Calculated properties

Calculations on an O atom (bonded to 4 In; 3.28 Å from the defect) at an O vacancy (charge 0; the missing O was bonded to 2 In and 2 Ga; nearest metals Ga at 1.5 Å, In at 1.8 Å, In at 2.2 Å, Ga at 2.5 Å and Ga at 3.7 Å) in amorphous indium gallium oxide with an atomic In:Ga ratio of 1:2 with HSE06 on r2SCAN geometries (remark: such values missed their lab check; a learned potential made the glass) yield a quadrupole coupling C_Q of ¹⁷O of -3.21 MHz.
With HSE06 ΔSCF on r2SCAN+rVV10 geometries, we obtain for a surface Zn atom (bonded to 4 O, and to O of the adsorbate; 1.1 Å below the adsorbate-free surface's top heavy atom; one of 2 alike) beside the adsorbed product of the step OH* + MeOH → OMe* + H2O on hydroxylated wurtzite ZnO(0001) surface with 5.6 OH per nm² in bridge sites (θ = 0.92 nm⁻²) (remark: the slab has an unscreened polarization field; the slab's own field lowers the top's lines by roughly 0.2 eV against the substrate's; its calibration, in a metal, may not carry over; the product may have lower forms) a core-level Zn 2p3/2 binding energy (from the vacuum level of the adsorbate-free surface, calibrated to one measured line) of 1024.57 eV.
With r2SCAN, we obtain for P on the S site in zinc-blende ZnS (charge +3, C1 symmetry, local vibrational mode: the 3rd highest of 4 found about its light atoms, mostly of atoms other than the defect's P, in a phonon gap) (remark: its lab check passed, but had no case like this; the defect has a further local mode, which wasn't calculated; the cell may be too small) a harmonic wavenumber of 265 cm-1, a harmonic wavenumber (64-site cell, one k-point) of 265 cm-1 and a harmonic wavenumber (³⁴S in place of ³²S at an S 2.19 Å from the defect's P) of 262 cm-1.
Calculations on Zr substituting for Al at the (101)[010] symmetric tilt grain boundary in θ-CuAl2 (one solute atom per 0.92 nm²) with RPBE (remark: not checked against measurements; a lower structure of the clean boundary exists) yield a Rice-Wang change in the work of separation per solute atom (negative if embrittling) (solute at its most stable site on either fracture surface) of 0.31 eV.
With RPBE on r2SCAN+rVV10 geometries, we obtain for the W/o-Hf0.5Zr0.5O2/W stack in short circuit ((001)-oriented Pca2_1 film, (110)-oriented metal) (8 cation planes thick, ordered alloy, bcc W strained to fit the film, abrupt single-domain model, polarization counted from cubic fluorite, with 1/2 O removed for each outermost cation at its top interface, at the top electrode) (remark: the same calculation in r2SCAN+rVV10 missed its lab check; includes any change in the interface's bonding) a change in the electron barrier on polarization switching (pointing away from the electrode minus toward it) of 0.36 eV.
With LAK on r2SCAN geometries, we obtain for an In atom (bonded to 6 O; 2.54 Å from the defect) at interstitial H (charge +1; as a hydroxyl; nearest metals In at 2.5 Å, In at 2.6 Å, In at 2.8 Å, Ga at 2.9 Å and In at 3.0 Å) in amorphous indium gallium oxide with an atomic In:Ga ratio of 2:1 (remark: such values missed their lab check, which had only other elements; a learned potential made the glass; includes a lasting rearrangement of the glass; the sign means little, as η is near 1) a quadrupole coupling C_Q of ¹¹⁵In of -112 MHz.
With rev-vdW-DF2, we obtain for the reaction Zr(C2H5)I3* + H* → ZrI3* + C2H6* on Al-terminated D023-ZrAl3(110) (remark: this method missed its lab check) an activation barrier from the separately adsorbed reactants of 0.75 eV.
With harmonic transition-state theory on r2SCAN+rVV10//rev-vdW-DF2, we obtain for the dissociation of adsorbed SiH4 to adsorbed SiH3 and H on Ir(111) with 1.9 preadsorbed acetylacetonate ligands per nm² (1.61 nm² cell, acac: acetylacetonate) (remark: the same calculation in rev-vdW-DF2 missed its lab check on clean surfaces' barriers; a bond is so stretched that an adsorbate may be little more than its pieces; the path may rise further; only an estimate, as no saddle converged) a log10 of the backward rate constant in s⁻¹ (300 °C, per site at unit coverages) of -11.8.
Calculations on an ordered alloy formed by replacing 1 out of every 16 Ru atoms with Zr in Ru in P6_3/mmc (Ru15Zr (P-6m2), uncharged cell, stretched in the [0001] direction with all other strains free to relax) with r2SCAN (remark: run without spin, though a magnetic state lies lower at the highest stress) yield a strain energy (at 1% tensile strain) of 2.1 meV/atom, a strain energy (at 2.5% tensile strain) of 12.7 meV/atom, a strain energy (at 5% tensile strain) of 47.9 meV/atom, a strain energy (at 7.5% tensile strain) of 100.9 meV/atom, a strain energy (at 8.8% tensile strain) of 132.5 meV/atom and a strain energy (at 10% tensile strain) of 166.2 meV/atom.
With HSE06 on r2SCAN geometries, we obtain for an O atom (bonded to 4 Zn at 1.93 to 2.04 Å) in amorphous Ga-Zn oxide (Ga:Zn = 1:2) (defect-free, quenched sample 5) (remark: such values missed their lab check; a learned potential made the glass) a quadrupole coupling C_Q of ¹⁷O of 3.48 MHz.
With r2SCAN+rVV10, we obtain for one N2 molecule in a-HfAl2O5 (most stable site in a single supercell, center 0.67 Å from the nearest unperturbed host atom, shortest guest–host distance d(N–Al) = 2.02 Å, static) (remark: a learned potential made the glass; bonds of the glass change; for the intact gas, which may also react with the glass) a harmonic wavenumber of the guest with the glass held still (highest mode) of 2430 cm-1, a harmonic wavenumber of the guest with the glass held still (2nd highest mode) of 400 cm-1, a harmonic wavenumber of the guest with the glass held still (3rd highest mode) of 320 cm-1, a harmonic wavenumber of the guest with the glass held still (4th highest mode) of 280 cm-1, a harmonic wavenumber of the guest with the glass held still (5th highest mode) of 230 cm-1 and a harmonic wavenumber of the guest with the glass held still (6th highest mode) of 190 cm-1.
Calculations on the gas-phase reaction Hf(CH3O)3Cp + SiH(OSiH3)3 → Hf(Si(OSiH3)3)(CH3O)3 + CpH (second reactant: a molecular model of a hydride; surface modeled: silica) with transition-state theory with Eckart tunneling on ωB97M-V//ωB97X-D3(BJ) (remark: not checked against measurements; another of the model's groups binds in the highest saddle, which may lie too low) yield a log10 of the reaction probability per collision (100 °C, high-pressure limit) of -40.4, a log10 of the reaction probability per collision (200 °C, high-pressure limit) of -33.4, a log10 of the reaction probability per collision (300 °C, high-pressure limit) of -28.8 and a log10 of the reaction probability per collision (400 °C, high-pressure limit) of -25.5.
Calculations on Ta on Mg's site in MgZn7Se8 in F-43m (an ordered alloy) with HSE06 (remark: a further charge may be stable) yield a highest stable charge of 3 e and a lowest stable charge of 0.00 e.
Calculations on the band of the rock of NH2 bonded to Si (mixed with the motion of the slab's own bonds; the higher in wavenumber of 2 such; one mode per cell) at the reacting site before the step N-H* + HfCl4 → N-HfCl3* + HCl on a-Si3N4 with NH2 and NH surface densities of 4.3 and 4.3 nm⁻² (1.2 nm² surface cell) with r2SCAN+rVV10 (remark: one small patch, and a learned potential made the glass) yield a share of the named motion in the band of 76 %.
With HISS, we obtain for Mg on Hf's site next to a vacancy of O in monoclinic HfO2 in P21/c (on the O site with 3 Hf neighbours at a mean 2.08 Å, net spin 1 μB at charge +1 and 0 μB at charge 0) (remark: one charge is never the lowest (negative U); such values missed their lab check) an emission width at 0 K (electron capture at charge +1) of 0.60 eV.
Calculations on Y on the Zr site complexed with Mg on the Zr site in monoclinic ZrO2 in P2_1/c (ground-state structure at each charge state q) with DD-r2SCAN (remark: its two charges lie on unlike sites or axes; not checked against measurements) yield a transition level above valence band (0/-1) of 1.44 eV, a pressure coefficient of the transition level's height above the valence band (0/-1) of 3 meV/GPa and a pressure coefficient of the transition level's depth below the conduction band (0/-1) of -1 meV/GPa.
Calculations on He(i) diffusion in RuO2 in P4_2/mnm (at the highest-energy transition state for diffusion along [001], He coordinated by 4 O and 4 Ru) with r2SCAN (remark: run without spin, though r2SCAN would give the crystal moments) yield a vibrational energy ħω of He in the fixed host (lower of two modes across the path) of 107 meV and a vibrational energy ħω of He in the fixed host (higher of two modes across the path) of 107 meV.
With rev-vdW-DF2, we obtain for an ordered monolayer of the thiol C12H26S (R-SH → RS* + H*, R = dodecyl, H* on a surface anion) on unmodified MgO (100) surface (coverage 3.79 molecules nm⁻², 1 per surface cell) (remark: not checked against measurements; protons moved, so the layer isn't quite the equation's product) a reaction energy per molecule (from the uncoated surface and the gas, negative if favourable) of -1.41 eV and a reaction energy per area (from the uncoated surface and the gas, negative if favourable) of -5.4 eV/nm².
With RPBE, we obtain for Sn diffusion along the coincidence interface of Mo(001) with TiN(001) (8:9 surface unit cells, twist angle 45°, in-plane strain in TiN of -0.7% and -0.7%) (remark: the same calculation in r2SCAN missed its lab check; an idealized interface) a segregation energy from its most stable site in bulk Mo (negative if bound) of -1.21 eV.
With r2SCAN, we obtain for an O atom (bonded to 3 In and 1 Ga at 1.89 to 2.27 Å) in amorphous In-Ga-Zn-O (In:Ga:Zn = 3:1:1) (defect-free, melt-quenched sample 5) (remark: such values missed their lab check; a learned potential made the glass; the sign means little, as η is near 1) a quadrupole coupling C_Q of ¹⁷O of -3.18 MHz and a field-gradient asymmetry η of 0.94.
With rev-vdW-DF2, we obtain for an ordered monolayer of the phosphonic acid C6H6F9O3P (R-PO(OH)2 → RPO3H* + ½ H2, R = 1H,1H,2H,2H-perfluorohexyl) on (111) face of bare gold (coverage 2.29 molecules nm⁻², 1 per surface cell) (remark: this kind of calculation missed its lab check; such tilts were far too large; without the herringbone reconstruction) a tilt of the tails from the surface normal of 68 degrees.
With PBEsol (partly with r2SCAN force constants) + T-matrix and Boltzmann transport, we obtain for Cu on the Ga site in hexagonal GaN (neutral charge state, spin moment 2 μB, defect density 1×10²⁰ cm⁻³, orientationally averaged) (remark: the same calculation in r2SCAN missed its lab check; leaves out scattering by the defect's spin or reorientation; rough, as its electronic state depends on the k-points; sensitive to a small gap between the defect's levels) a lattice thermal conductivity at 200 K of 90.4 W/(m K), a lattice thermal conductivity at 400 K of 62.5 W/(m K) and a lattice thermal conductivity at 600 K of 48.1 W/(m K).
Calculations on F on the O site complexed with F on the O site in bixbyite Y2O3 (charge +1, spin 1/2, about C1 symmetry, nucleus: O with 4 Y at 2.21 to 2.30 Å, 4.66 Å from the atom with the most spin) with DD-PBE0 on HSE06 geometries (remark: this charge is never the stable one) yield an isotropic ¹⁷O hyperfine coupling a of -14.9 MHz, an axial ¹⁷O hyperfine coupling b (A∥ = a + 2b) of -3.61 MHz and a net spin on the atom (in its Voronoi cell) of 0.070 electrons.
Calculations on Sb on Si's site next to Zn on Si's site in diamond cubic Si in Fd-3m (in its lowest form at each charge) with HSE06 yield a lowest principal value of the elastic dipole (positive if it expands the crystal) (charge 0) of 3.9 eV, a middle principal value of the elastic dipole (positive if it expands the crystal) (charge 0) of 10.2 eV and a highest principal value of the elastic dipole (positive if it expands the crystal) (charge 0) of 11.3 eV.